{"formula": "Cd knocked out of GaP at −2% strain", "xc": "DFT-PBEsol", "E_f(FP) [eV]": 4.33}
{"formula": "Sn primary knock-on atom in GaAs strained by +1.5%", "xc": "DFT-PBEsol", "E_f(FP) [eV]": 5.08, "Ω_rel (pair) [Å³]": 1.65}